gas-phase reaction CH3CH(CH3)NCH2 → CH3CHCH2 + CH2NH
functional: ωB97M-V//PBE0-D3(BJ)
remark: not checked against measurements
ΔH_rxn at 298 K: 91.8 kJ/mol

gas-phase reaction W(CH3)6 → W(CH3)5 + CH3
functional: r2SCAN+rVV10//PBE0-D3(BJ)
ΔH_rxn at 298 K: 141.8 kJ/mol

gas-phase reaction CH3CH2OH + Si(NH2)(OSiH3)3 → NH3 + Si(OSiH3)3(OCH2CH3), second reactant: a molecular model of an amino group on oxide; surface modeled: silicon oxynitride
functional: PBE0-D3(BJ)//ωB97X-D3(BJ)
remark: not checked against measurements
heat of reaction ΔH at 298 K: -46.8 kJ/mol

the gas-phase reaction H2O + SiH(OSiH3)3 → H2 + Si(OH)(OSiH3)3, second reactant: a molecular model of a hydride; surface modeled: silica
functional: PW6B95-D3(BJ)//ωB97X-D3(BJ)
remark: not checked against measurements
heat of reaction ΔH at 298 K: -103.7 kJ/mol

gas-phase reaction GeMe3(tBu) → GeHMe3 + Me2C=CH2
functional: ωB97M-V//PBE0-D3(BJ)
remark: not checked against measurements
heat of reaction at 298 K (ΔH, negative if exothermic): 96.7 kJ/mol
ΔG (298 K, 1 bar): 44 kJ/mol
ΔG (500 K, 1 bar): 7 kJ/mol
ΔG (700 K, 1 bar): -29 kJ/mol

gas-phase reaction between WO2Cl2 and atomic H yielding WO2Cl and HCl by abstraction
functional: PW6B95-D3(BJ)//ωB97X-D3(BJ)
remark: the same calculation in ωB97M-V missed its lab check on transition metals' reaction enthalpies; strong spin-orbit coupling is left out
heat of reaction ΔH at 298 K: 16.8 kJ/mol

the gas-phase reaction Ru(MeCp)2 → Ru(MeCp) + MeCp
functional: r2SCAN-D4//PBE0-D3(BJ)
remark: not checked against measurements
ΔH_rxn at 298 K: 561.9 kJ/mol

gas-phase reaction ZrCp2Me2 + H2O → ZrCp2Me(OH) + CH4
functional: ωB97M(2)//PBE0-D3(BJ)
remark: not checked against measurements
heat of reaction at 298 K (ΔH, negative if exothermic): -157.9 kJ/mol

gas-phase reaction WO2I2 → WOI2 + O
functional: ωB97M(2)//PBE0-D3(BJ)
remark: not checked against measurements
ΔH_rxn at 298 K: 687.0 kJ/mol

homogeneous gas-phase protolytic reaction between SiH3N(CH3)2 and N2H4 producing SiH3NHNH2 and HN(CH3)2
functional: CCSD(T)//ωB97X-D3(BJ)
heat of reaction ΔH at 298 K: 2.7 kJ/mol

vapor-phase ligand metathesis of AlH(CH3)2 with AlCl3 giving AlH(CH3)Cl and Al(CH3)Cl2
functional: CCSD(T)//ωB97X-D3(BJ)
remark: not checked against measurements
heat of reaction ΔH at 298 K: -29.4 kJ/mol

gas-phase reaction HfCp2Cl2 + H2O → HfCpCl2(OH) + CpH
functional: ωB97M-V//PBE0-D3(BJ)
remark: not checked against measurements
heat of reaction at 298 K (ΔH, negative if exothermic): 14.0 kJ/mol
ΔG (298 K, 1 bar): -3 kJ/mol
ΔG (500 K, 1 bar): -16 kJ/mol
ΔG (700 K, 1 bar): -28 kJ/mol

gas-phase reaction cyclo[C(CH3)CH2CH2CH2CH2CH] → cyclo[C(CH3)CCHCH2CH2CH2] + H2
functional: optB88-vdW//PBE0-D3(BJ)
remark: not checked against measurements
ΔH_rxn at 298 K: 260.7 kJ/mol

gas-phase reaction SiI3OCH(CH2N(CH3)2)(CH3) → SiIOCH(CH2N(CH3)2)(CH3) + I2
functional: RPBE//PBE0-D3(BJ)
remark: not checked against measurements
ΔH_rxn at 298 K: 174.5 kJ/mol

gas-phase reaction Hf(NMe2)3(NEtMe) → Hf(NHMe)(NMe2)3 + C2H4
functional: CCSD(T)//PBE0-D3(BJ)
remark: not checked against measurements
heat of reaction at 298 K (ΔH, negative if exothermic): 84.2 kJ/mol

gas-phase reaction Mg(NEt2)2 + NH3 → Mg(NH2)(NEt2) + HNEt2
functional: r2SCAN-D4//PBE0-D3(BJ)
remark: not checked against measurements
heat of reaction at 298 K (ΔH, negative if exothermic): 6.5 kJ/mol

the gas-phase ligand exchange SiBr4 + Al(CH3)3 → SiBr3CH3 + Al(CH3)2Br
functional: PW6B95-D3(BJ)//ωB97X-D3(BJ)
remark: not checked against measurements
heat of reaction ΔH at 298 K: -108.7 kJ/mol

gas-phase reaction SiH3N(C(CH3)(NCH3))(CH3) → SiH3N(C(CH3)(N))(CH3) + CH3
functional: optB88-vdW//PBE0-D3(BJ)
remark: not checked against measurements
ΔH_rxn at 298 K: 321.0 kJ/mol

the gas-phase abstraction TiI4 + SiH3 → TiI3 + SiH3I
functional: CCSD(T)//ωB97X-D3(BJ)
remark: the same calculation in ωB97M-V missed its lab check on transition metals' reaction enthalpies
heat of reaction ΔH at 298 K: -60.5 kJ/mol

gas-phase oxidative addition Ru(C2H5)Cp(CO) + Si2H6 → Ru(C2H5)(SiH3)2Cp(CO)
functional: PBE0-D3(BJ)//ωB97X-D3(BJ)
remark: the same calculation in ωB97M-V missed its lab check on transition metals' reaction enthalpies; the bond is only partly broken in the product
heat of reaction ΔH at 298 K: -116.9 kJ/mol

gas-phase reaction NiCp(NO) → NiCp + NO
functional: r2SCAN+rVV10//PBE0-D3(BJ)
remark: not checked against measurements
ΔH_rxn at 298 K: 382.8 kJ/mol

gas-phase reaction Zn(OtBu)2 + H2S → Zn(OtBu)(SH) + tBuOH
functional: r2SCAN-D4//PBE0-D3(BJ)
remark: not checked against measurements
heat of reaction at 298 K (ΔH, negative if exothermic): -52.8 kJ/mol

gas-phase reaction WO2 → WO + O
functional: RPBE//PBE0-D3(BJ)
remark: not checked against measurements; spin-orbit coupling is treated only roughly; a ground state's spin is unsure
ΔH_rxn at 298 K: 687.3 kJ/mol

vapor-phase ligand metathesis of SiCl4 with BH3 giving SiHCl3 and BH2Cl
functional: PW6B95-D3(BJ)//ωB97X-D3(BJ)
remark: not checked against measurements
heat of reaction ΔH at 298 K: -15.3 kJ/mol

the gas-phase reaction Al(CH3CH(CH2)CH3)2(CH3O) → Al(CH3O) + CH3CH(CH3)CH2CH2CH(CH3)CH3
functional: RPBE//PBE0-D3(BJ)
remark: not checked against measurements
ΔH_rxn at 298 K: 49.2 kJ/mol

the gas-phase reaction HfCpCl3 → HfCpCl2 + Cl
functional: r2SCAN-D4//PBE0-D3(BJ)
remark: not checked against measurements
ΔH_rxn at 298 K: 487.5 kJ/mol

the gas-phase reaction Ti(NHtBu)(NMe2)3 → Ti(NH2)(NMe2)3 + Me2C=CH2
functional: r2SCAN-D4//PBE0-D3(BJ)
remark: not checked against measurements
heat of reaction at 298 K (ΔH, negative if exothermic): 69.2 kJ/mol

gas-phase reaction CoCp(CO) + Si(NH2)(OSiH3)3 → CoH(NHSi(OSiH3)3)Cp(CO), second reactant: a molecular model of an amino group on oxide; surface modeled: silicon oxynitride
functional: r2SCAN-D4//ωB97X-D3(BJ)
remark: not checked against measurements
heat of reaction ΔH at 298 K: -9.7 kJ/mol

the gas-phase oxidative addition Ir(acac)(CO)2 + CH3OH → IrH(CH3O)(acac)(CO)2, acac: acetylacetonate
functional: r2SCAN-D4//ωB97X-D3(BJ)
remark: the same calculation in ωB97M-V missed its lab check on transition metals' reaction enthalpies
heat of reaction ΔH at 298 K: 18.4 kJ/mol

the gas-phase protolysis Al(CH3)3 + H2O2 → Al(CH3)2(OOH) + CH4
functional: PW6B95-D3(BJ)//ωB97X-D3(BJ)
heat of reaction ΔH at 298 K: -160.9 kJ/mol

gas-phase reaction Si(NEtMe)4 → Si(NHMe)(NEtMe)3 + C2H4
functional: ωB97M-V//PBE0-D3(BJ)
remark: not checked against measurements
heat of reaction at 298 K (ΔH, negative if exothermic): 82.6 kJ/mol
ΔG (298 K, 1 bar): 30 kJ/mol
ΔG (500 K, 1 bar): -6 kJ/mol
ΔG (700 K, 1 bar): -42 kJ/mol

gas-phase reaction RuO4 → RuO3 + O
functional: CCSD(T)//PBE0-D3(BJ)
remark: not checked against measurements
ΔH_rxn at 298 K: 370.9 kJ/mol